Computed values

Formula, Symmetry, Theory, Remark, Direct absorption onset at α = 1 μm⁻¹ [eV], Calculated blueshift of the absorption onset from the bandgap [eV], Direct absorption onset at α = 10 μm⁻¹ [eV], "Linear absorption coefficient (direct transitions, 589 nm) [per μm]", Ideal PCE at 0.5 μm absorber thickness (direct transitions only) [%]
Ca2ZnSnO5, Cmc21, r²SCAN shifted to the HSE06 gap, -, 3.86, 0.14, 5.28, 0.00, 0.3
C3H5N9O3, P21, r²SCAN+rVV10 shifted to the HSE06 gap, -, 4.77, 0.01, 4.92, 0.00, 0.0
FeGeSbO6, P-31c, r²SCAN+U shifted to the HSE06 gap, -, 3.60, 0.08, 3.72, 0.00, 1.0
TlPaOBr4, C2/m, r²SCAN+rVV10 shifted to the HSE06 gap, -, 3.54, 0.23, 4.02, 0.00, 1.0
AgAlSe2O8, C2/m, r²SCAN shifted to the HSE06 gap, -, 4.69, 0.87, 5.59, 0.00, 0.0
C3H8MnN2O6, Pna21, r²SCAN+U+rVV10 shifted to the HSE06 gap, -, 5.29, 0.24, 6.75, 0.00, 0.0
LaBa2KF8, I-4m2, r²SCAN shifted to the HSE06 gap, -, 9.01, 0.13, 9.12, 0.00, 0.0
Nd2B8O15, P2/c, r²SCAN shifted to the HSE06 gap, 4f levels left out, 7.26, 0.25, 7.75, 0.00, 0.0
AuNaI2, R-3m, r²SCAN shifted to the HSE06 gap with spin–orbit coupling, -, 3.94, 0.83, 4.56, 0.00, 0.4
MoZnF5, P21/c, r²SCAN+U shifted to the HSE06 gap, -, 4.57, 0.78, 7.36, 0.00, 0.0
C8H16CuIN2, C2221, r²SCAN+rVV10 shifted to the HSE06 gap, -, 4.64, 0.34, 5.66, 0.00, 0.0
LiMo2O9As, Pmmn, r²SCAN shifted to the HSE06 gap, -, 4.75, 0.48, 5.03, 0.00, 0.0
SrCd2Br6·8H2O, P21212, r²SCAN+rVV10 shifted to the HSE06 gap, -, 4.57, 0.23, 5.21, 0.00, 0.0
PaCsOBr4, C2/m, r²SCAN shifted to the HSE06 gap with spin–orbit coupling, -, 3.73, 0.27, 4.22, 0.00, 0.4
KRbH2Br4, I422, r²SCAN+rVV10 shifted to the HSE06 gap, -, 5.76, 0.02, 6.48, 0.00, 0.0
Ca5Ge2N6, C2/m, r²SCAN shifted to the HSE06 gap, -, 3.70, 0.29, 4.14, 0.00, 0.5